Computed values

## hafnium silicide (HfSi2) [No. 63], C49 phase, c < a < b setting
RPBE results
unit-cell edge length a: 3.704 Å
lattice parameter b: 14.720 Å
cell length c: 3.676 Å

## rock salt Al0.67Sc0.33N with Zn on 2.08% of the cation sites and Hf on 2.08% of the cation sites, stress-free, one quasi-random Al30Sc16HfZnN48 cell
DFT (r2SCAN) results
remark: not checked against measurements
cell parameter a: 4.238 Å

## cubic rocksalt (B1) Al0.75Sc0.25N with calcium and silicon substituting 2.08% and 2.08% of the cations, respectively, fully relaxed, single Al34Sc12SiCaN48 SQS
r2SCAN+rVV10 results
remark: not checked against measurements
cell parameter a: 4.185 Å

## zinc blende GaN with Zn on 12.5% of the cation sites and W on 4.17% of the cation sites, stress-free, one quasi-random Ga40Zn6W2N48 cell
DFT (LDA) results
remark: not checked against measurements
cell parameter a: 4.482 Å

## rock-salt MgO with 4 B for Mg and 2 Mg vacancies in 16 formula units, lowest arrangement found, stress-free, space group Cm, pseudocubic axes a ≤ b ≤ c
DFT-PBEsol results
remark: not checked against measurements; the rock-salt cell is partly reconstructed
lattice parameter along the a axis: 4.214 Å
lattice parameter b: 4.214 Å
unit-cell dimension c: 4.302 Å
V_cell/Z: 19.10 Å3
largest cell-angle deviation Δθ_max from 90°: 0.5 degrees

## Sr/Ti co-doped zinc-blende AlN (16.7% Sr and 16.7% Ti, as fractions of cation sites), fully relaxed, single Al32Sr8Ti8N48 SQS
DFT (LDA) results
remark: not checked against measurements
cell parameter a: 4.546 Å

## wurtzite GaN with Ca on 18.8% of the cation sites and compensating vacancies on 6.25% of the N sites, fully relaxed, single Ga39Ca9N45 SQS
DFT-PBEsol results
remark: not checked against measurements
cell parameter a: 3.283 Å
cell length c: 5.283 Å

## Mg/Si co-doped zinc-blende Al0.75Sc0.25N (8.33% Mg and 8.33% Si, as fractions of cation sites), fully relaxed, single Al28Sc12Si4Mg4N48 SQS
r2SCAN+rVV10 results
remark: not checked against measurements
cell parameter a: 4.498 Å

## anatase-type TiO2–SiO2 superlattice with (001) stacking, 5/1 periodicity in cation planes, stress-free I-4m2 structure, ideal anatase frame with a ≤ b
DFT-PBEsol results
remark: not checked against measurements; functionals give different space groups
lattice parameter along the a axis: 3.704 Å
lattice parameter b: 3.704 Å
unit-cell dimension c: 9.581 Å
V_cell/Z: 32.86 Å3

## zinc-blende AlN co-doped with 2.08% Hf on the cation sublattice and 2.08% C on the anion sublattice, fully relaxed, single Al47HfCN47 SQS
DFT-PBEsol results
remark: not checked against measurements
cell parameter a: 4.392 Å

## cubic rocksalt (B1) ZnS with 25% calcium substitution on the cation sublattice, fully relaxed, single Zn36Ca12S48 SQS
DFT (LDA) results
remark: not checked against measurements
cell parameter a: 5.214 Å

## Ba,W-codoped polar orthorhombic ZrO2 (Pca2₁) with 3.12% Ba and 3.12% W on the cation sites, fully relaxed, single Zr30BaWO64 SQS
hybrid DFT (HSE06) results
remark: not checked against measurements
cell parameter a: 5.340 Å
lattice constant b: 5.082 Å
cell length c: 5.120 Å

## Zn/Si co-substituted Al0.67Sc0.33N in the layered hexagonal phase, kept flat, with cation-site fractions of 8.33% and 8.33%, respectively, fully relaxed, single Al24Sc16Si4Zn4N48 SQS
DFT (r2SCAN) results
remark: not checked against measurements
cell parameter a: 3.433 Å
cell length c: 4.310 Å

## rutile-structured TiO2 with 1 bismuth substituted for titanium and 1 interstitially incorporated hydrogen per 16 formula units, lowest-energy configuration found, relaxed to zero stress, space group P1, parent rutile axes with a ≤ b
DFT (LDA) results
remark: not checked against measurements; the rutile cell can't hold a distortion that may lower it
lattice parameter along the a axis: 4.546 Å
lattice parameter b: 4.648 Å
unit-cell dimension c: 2.966 Å
V_cell/Z: 31.33 Å3
largest cell-angle deviation Δθ_max from 90°: 0.8 degrees

## Zn/Ge co-doped zinc-blende AlN (4.17% Zn and 4.17% Ge, as fractions of cation sites), fully relaxed, single Al44Zn2Ge2N48 SQS
DFT-PBEsol results
remark: not checked against measurements
cell parameter a: 4.387 Å

## layered hexagonal AlN (constrained planar) with 16.7% of the cations replaced by Y in complete columns along the c axis, Al40Y8N48 supercell, cell shape and volume relaxed to zero stress
DFT (r2SCAN) results
remark: not checked against measurements
cell parameter a: 3.381 Å
cell length c: 4.456 Å

## cubic rocksalt (B1) AlN with zinc and tin substituting 12.5% and 12.5% of the cations, respectively, fully relaxed, single Al36Zn6Sn6N48 SQS
DFT-PBEsol results
remark: not checked against measurements
cell parameter a: 4.164 Å

## Ca/Hf co-substituted GaN in the layered hexagonal phase, kept flat, with cation-site fractions of 8.33% and 8.33%, respectively, Ga40Ca4Hf4N48 SQS supercell, one configuration, coherent with wurtzite (0001) at 0% biaxial strain
r2SCAN+rVV10 results
remark: not checked against measurements
cell parameter a: 3.262 Å
cell length c: 4.998 Å

## Ga-doped anatase TiO2 with 2 Ga substituting for Ti and 1 oxygen vacancy per 24 formula units, minimum-energy configuration among those examined, no residual stress, sp. gr. P2/m, anatase parent-cell axes (a ≤ b)
DFT-PBEsol results
remark: not checked against measurements; its symmetry isn't settled
lattice parameter along the a axis: 3.743 Å
lattice parameter b: 3.795 Å
unit-cell dimension c: 9.672 Å
V_cell/Z: 34.35 Å3
largest cell-angle deviation Δθ_max from 90°: 0.3 degrees

## rock salt Al0.67Sc0.33N with Ca on 8.33% of the cation sites and Si on 8.33% of the cation sites, stress-free, one quasi-random Al24Sc16Si4Ca4N48 cell
DFT (LDA) results
remark: not checked against measurements
cell parameter a: 4.237 Å

## rutile TiO2/ZrO2 (101) superlattice, 1 cation layers alternating with 3, unstressed Pc phase, parent rutile axes
r2SCAN+rVV10 results
remark: not checked against measurements
lattice parameter along the a axis: 4.786 Å
lattice parameter b: 4.802 Å
unit-cell dimension c: 3.186 Å
V_cell/Z: 36.61 Å3
largest cell-angle deviation Δθ_max from 90°: 0.3 degrees

## TiO2:Y (rutile, 2 Y_Ti + 1 V_O in 8 f.u.), most energetically favorable configuration examined, (101) film epitaxially constrained to the MoO2 lattice, symmetry P1, ideal rutile parent-cell axes
DFT-PBEsol results
remark: not checked against measurements; the film keeps a shear from its dopants' order
lattice parameter along the a axis: 4.680 Å
lattice parameter b: 4.855 Å
unit-cell dimension c: 3.118 Å

## rutile TiO2 supercell (16 formula units) with 1 Sc and 1 V substituting for Ti atoms, energetically most favorable arrangement found, stress-free monoclinic cell (Cm), referred to ideal rutile axes with a ≤ b
DFT-PBEsol results
remark: not checked against measurements
lattice parameter along the a axis: 4.604 Å
lattice parameter b: 4.604 Å
unit-cell dimension c: 2.949 Å
V_cell/Z: 31.26 Å3
largest cell-angle deviation Δθ_max from 90°: 0.2 degrees

## gallium sulfide (GaS) [No. 194], isostructural with β-GaS
rev-vdW-DF2 results
unit-cell edge length a: 3.611 Å
cell length c: 15.587 Å

## layered hexagonal (held flat) ZnO with Li on 4.17% of the cation sites and Al on 4.17% of the cation sites, stress-free, one quasi-random Zn44Li2Al2O48 cell
DFT (r2SCAN) results
remark: not checked against measurements
cell parameter a: 3.406 Å
cell length c: 4.445 Å

## rock salt GaN with Zn on 37.5% of the cation sites and Mo on 12.5% of the cation sites, stress-free, one quasi-random Ga24Zn18Mo6N48 cell
r2SCAN+rVV10 results
remark: not checked against measurements
cell parameter a: 4.308 Å

## Mg/Ti co-substituted AlN in the layered hexagonal phase, kept flat, with cation-site fractions of 16.7% and 16.7%, respectively, Al32Mg8Ti8N48 SQS supercell, one configuration, coherent with wurtzite (0001) at -2% biaxial strain
DFT (LDA) results
remark: not checked against measurements
cell parameter a: 3.105 Å
cell length c: 4.439 Å

## polar orthorhombic Pca21 phase of HfO2 with sulfur on 1.56% of the anion sites, Hf32O63S supercell, cell shape and volume relaxed to zero stress
DFT (LDA) results
remark: not checked against measurements
cell parameter a: 5.199 Å
lattice constant b: 4.996 Å
cell length c: 5.003 Å

## Sr5Ti4O13 in the Ruddlesden-Popper structure with 1 substitutional Hf on the Ti sublattice per 2-formula-unit cell, relaxed to zero stress, space group P1, axes of the undistorted Ruddlesden-Popper cell, a ≤ b
DFT-PBEsol results
remark: not checked against measurements
lattice parameter along the a axis: 3.902 Å
lattice parameter b: 3.902 Å
unit-cell dimension c: 36.095 Å
V_cell/Z: 274.82 Å3
average M–X–M angle between connected octahedra: 172.6 degrees

## cubic rocksalt (B1) AlN with 4.17% antimony substitution on the cation sublattice, fully relaxed, single Al46Sb2N48 SQS
DFT (r2SCAN) results
remark: not checked against measurements
cell parameter a: 4.097 Å

## zinc blende GaN with Be on 8.33% of the cation sites and Ti on 8.33% of the cation sites, stress-free, one quasi-random Ga40Be4Ti4N48 cell
DFT-PBEsol results
remark: not checked against measurements
cell parameter a: 4.464 Å

## Ca/Ti co-substituted AlN in the layered hexagonal phase, kept flat, with cation-site fractions of 16.7% and 16.7%, respectively, Al32Ca8Ti8N48 SQS supercell, one configuration, coherent with wurtzite (0001) at -3% biaxial strain
r2SCAN+rVV10 results
remark: not checked against measurements
cell parameter a: 3.152 Å
cell length c: 5.433 Å